First-principles data

LDA predicts that Pb3Ge2Se5 (space group R-3m) has an energy of formation of -0.38 eV/atom.